First-principles data

- scandium orthotantalate (ScTaO4) [P-4m2]: HSE06 calculated smallest direct gap 4.292 eV